Calculations on In2SnO2 in Pbcm, No. 57 with r²SCAN+rVV10 yield a volume per atom of 22 Å³/atom.
Calculations on In3WO6 in P4mm, No. 99 with DFT (r2SCAN) yield a formation enthalpy of -1.8 eV per atom.
With DFT (r2SCAN), we obtain for Fe2RuGe7 in I4/mmm, No. 139 a volume per atom of 15 Å³/atom.
Calculations on Au2Sn3S4 (01-11) in R-3m, No. 166 with r²SCAN+rVV10 (remark: perhaps lowered by a distortion) yield a surface formation energy of 0.2 J/m2.